According to G₀W₀@r²SCAN, AgAuHg [I4mm] has an inelastic lifetime τ of 2 eV electrons in the G0W0 approximation of 14.0 fs, a single-shot GW inelastic MFP of excited electrons at 2 eV of 19.2 nm, a single-shot GW inelastic MFP of excited electrons at 5 eV of 4.5 nm, an inelastic lifetime τ of 2 eV holes in the G0W0 approximation of 14.1 fs and an inelastic mean free path (IMFP) of 2 eV holes from G₀W₀ of 15.8 nm.
At the DFT-r2SCAN level, Cd₃Na₂Si₃O₁₀ [#15] shows a magnetic moment of 0.00 μB/atom.